According to r²SCAN+D3(BJ)-ATM, Re substituting for In in InSb (P3m1) (1 in 18) (remark: doubtful: the moment doesn't fit the electron count, so bands are partly filled on this k-mesh) has a total spin magnetic moment of the cell of 0.750 Bohr magnetons and a largest local magnetic moment (spin contribution) of 0.437 Bohr magnetons.

At the MS2 level, F on the O site in aluminium monoxycarbide (Al2CO) (I-42d) (1 in every 8 substituted) (remark: doubtful) shows a total spin magnetic moment of the cell of 0.185 Bohr magnetons and a largest local magnetic moment (spin contribution) of 0.004 Bohr magnetons.

According to r²SCAN, P on the Fe site in rhombohedral bismuth iron oxide (R3c) (1 in every 6 substituted) has a total spin magnetic moment of the cell of 3 Bohr magnetons and a largest local magnetic moment (spin contribution) of 3.894 Bohr magnetons.

At the r²SCAN level, Ti substituting for Ba in cubic BaSnO3 (Pm-3m) (1 in 7) (remark: doubtful: the moment doesn't fit the electron count, so bands are partly filled on this k-mesh) shows a total spin magnetic moment of the cell of 1.395 Bohr magnetons and a largest local magnetic moment (spin contribution) of 0.908 Bohr magnetons.

At the TASK level, a neutral Cs interstitial in CsCaN3O6 (R3) (44 atoms/cell) shows a total spin magnetic moment of the cell of 1 Bohr magnetons and a largest local magnetic moment (spin contribution) of 0.110 Bohr magnetons.

According to r²SCAN+rVV10, N substituting for O in NaLiSeO4 (I-4) (25% N) has a total spin magnetic moment of the cell of 1 Bohr magnetons and a largest local magnetic moment (spin contribution) of 0.583 Bohr magnetons.

At the rVV10 level, a neutral Te vacancy (site 6 of 8) in WMo2VTe8 (P3m1) (36 atoms/cell) shows a total spin magnetic moment of the cell of 5 Bohr magnetons and a largest local magnetic moment (spin contribution) of 1.753 Bohr magnetons.

At the GGA-PBEsol level, a neutral Nb interstitial in TaNbO5 (P2/m) (28 atoms/cell) (remark: doubtful: the moment doesn't fit the electron count, so bands are partly filled on this k-mesh) shows a total spin magnetic moment of the cell of 0.757 Bohr magnetons and a largest local magnetic moment (spin contribution) of 0.273 Bohr magnetons.

According to r²SCAN, Ba6Ni2SiO7 (P1) (far pair) has a total spin magnetic moment of the cell of 6 Bohr magnetons, a largest local magnetic moment (spin contribution) of 1.399 Bohr magnetons and an E_int of the pair (< 0 for attraction) of -3.568 eV.

According to GGA-PBEsol, a neutral Al vacancy (15-fold site) in Fe5Al3B2 (P4/mbm) (40 atoms/cell) (remark: doubtful) has a total spin magnetic moment of the cell of 17.96 Bohr magnetons.

At the GGA-PBEsol level, neutral Mn on the Hf site in MnHfF6 (Fm-3m) (32 atoms/cell) shows a total spin magnetic moment of the cell of 23 Bohr magnetons and a largest local magnetic moment (spin contribution) of 4.374 Bohr magnetons.

According to HSE, Ga on the Cd site in Cu2CdSiS2Se2 (C2) (1 in every 4 substituted) (remark: doubtful) has a total spin magnetic moment of the cell of 0.500 Bohr magnetons and a largest local magnetic moment (spin contribution) of 0.144 Bohr magnetons.

According to r²SCAN, Li substituting for Hf in cotunnite HfO2 (Pnma) (1 in 8) has a total spin magnetic moment of the cell of 3 Bohr magnetons and a largest local magnetic moment (spin contribution) of 0.514 Bohr magnetons.

According to r²SCAN, H on the O site in scheelite-type yttrium vanadate (12.5% H-doped) has a total spin magnetic moment of the cell of 1 Bohr magnetons and a largest local magnetic moment (spin contribution) of 0.765 Bohr magnetons.

At the SCAN level, vanadium on the Si site (next to 1 C) in Si5CGe4 (I-4) (1 in every 15 substituted) shows a total spin magnetic moment of the cell of 1 Bohr magnetons and a largest local magnetic moment (spin contribution) of 1.258 Bohr magnetons.

According to optPBE-vdW, Ga on the Sn site (site 1 of 2) in Ba4Sn3O10 (I4/mmm) (1 in every 6 substituted) has a total spin magnetic moment of the cell of 0.999 Bohr magnetons and a largest local magnetic moment (spin contribution) of 0.099 Bohr magnetons.

At the revTPSS level, W substituting for Se in beta-InSe (P63/mmc) (1 in 16) shows a total spin magnetic moment of the cell of 2 Bohr magnetons and a largest local magnetic moment (spin contribution) of 1.467 Bohr magnetons.

According to r²SCAN, Pd substituting for Mg in Mg2C (Fm-3m) (3.85% Pd) has a total spin magnetic moment of the cell of 2 Bohr magnetons and a largest local magnetic moment (spin contribution) of 0.388 Bohr magnetons.

According to GGA-PBEsol, Co substituting for Al in Ca3Al3Si2NbO14 (P321) (1 in 6) has a total spin magnetic moment of the cell of 4 Bohr magnetons and a largest local magnetic moment (spin contribution) of 2.784 Bohr magnetons.

At the optPBE-vdW level, Cu on the Mg site in Mg2GaPN4 (Pmn2_1) (12.5% Cu-doped) shows a total spin magnetic moment of the cell of 0.999 Bohr magnetons and a largest local magnetic moment (spin contribution) of 0.408 Bohr magnetons.

According to r²SCAN, Ag on the Hg site in Cd5HgS4Se2 (P3m1) (1 in every 4 substituted) (remark: doubtful: the moment doesn't fit the electron count, so bands are partly filled on this k-mesh) has a total spin magnetic moment of the cell of 0.556 Bohr magnetons and a largest local magnetic moment (spin contribution) of 0.077 Bohr magnetons.

According to r²SCAN+rVV10, Si on the B site (site 4 of 5) in In2B5N7 (Cm) (1 in every 15 substituted) (remark: doubtful) has a total spin magnetic moment of the cell of 0.926 Bohr magnetons.

According to rev-vdW-DF2, I on the S site (site 2 of 3) in zirconium trisulphide (ZrS3) (P2_1/m) (1 in every 24 substituted) (remark: doubtful) has a total spin magnetic moment of the cell of 0.156 Bohr magnetons and a largest local magnetic moment (spin contribution) of 0.034 Bohr magnetons.

At the GGA-PBEsol level, a neutral O vacancy (next to 2 Ta) in K4Ta3NbO12 (Im-3m) (40-atom cell) (remark: doubtful: the moment doesn't fit the electron count, so bands are partly filled on this k-mesh) shows a total spin magnetic moment of the cell of 1.078 Bohr magnetons and a largest local magnetic moment (spin contribution) of 0.071 Bohr magnetons.

At the r²SCAN level, Nb on the vanadium site in CaV2O5 (Pmmn) (12.5% Nb-doped) (remark: not the ground state) shows a total spin magnetic moment of the cell of 8 Bohr magnetons and a largest local magnetic moment (spin contribution) of 0.923 Bohr magnetons.

At the rVV10 level, Fe on the Sn site (site 2 of 4) in HfSn4S2Se8 (P3m1) (1 in every 12 substituted) (remark: doubtful: the moment doesn't fit the electron count, so bands are partly filled on this k-mesh) shows a total spin magnetic moment of the cell of 1.577 Bohr magnetons and a largest local magnetic moment (spin contribution) of 1.764 Bohr magnetons.

At the r²SCAN level, Ni on the Mg site in trirutile magnesium ditantalate (1 in every 4 substituted) shows a total spin magnetic moment of the cell of 2 Bohr magnetons and a largest local magnetic moment (spin contribution) of 1.690 Bohr magnetons.

At the GGA-PBEsol level, a neutral Cu interstitial in BaInVF6 (P3m1) (27 atoms/cell) shows a total spin magnetic moment of the cell of 7 Bohr magnetons and a largest local magnetic moment (spin contribution) of 1.824 Bohr magnetons.

According to vdW-DF, a neutral Pb vacancy (site 1 of 3) in Pb3TiSn2O9 (P3m1) (30 atoms/cell) has a total spin magnetic moment of the cell of 2 Bohr magnetons and a largest local magnetic moment (spin contribution) of 0.189 Bohr magnetons.

According to LDA, Ca on the Ga site (site 2 of 2) in SrGa4O7 (C2/c) (1 in every 8 substituted) has a total spin magnetic moment of the cell of 1 Bohr magnetons and a largest local magnetic moment (spin contribution) of 0.464 Bohr magnetons.

At the r²SCAN+D3(BJ)-ATM level, a neutral Cl vacancy (site 1 of 3) in titanous chloride (TiCl3) (C2/c) (32 atoms/cell) shows a total spin magnetic moment of the cell of 9 Bohr magnetons and a largest local magnetic moment (spin contribution) of 1.186 Bohr magnetons.

At the PBEsol+SOC level, Co on the Fe site in LiFeAl2O6 (C2/m) (1 in every 5 substituted) (remark: not the ground state) shows a total spin magnetic moment of the cell of 13.99 Bohr magnetons, a largest local magnetic moment (spin contribution) of 2.350 Bohr magnetons and a maximum absolute local orbital moment of 0.087 Bohr magnetons.